DFT results

Within HSE06, HfZr2I6 in P21/m is found to have a calculated minimum direct band gap of 0.75 eV.
Li8Bi2PdO10 in C2/m was studied in G₀W₀@r2SCAN (with r2SCAN's spin-orbit coupling added), where its calculated direct bandgap E_g,dir (G0W0 with SOC) equals 2.81 eV and its calculated difference between the direct and fundamental band gaps (G0W0+SOC) equals 0.07 eV.